* In3P2As [I-4m2], (100) surface, 8.5 Å film: PET-OMat-S (machine-learned potential) specific surface energy 0.52 J m-2
* W2Mo [Fmmm, No. 69], (001) facet, 20.0 Å film: PET-OMAD-S (machine-learned potential) specific surface energy 3.46 J m-2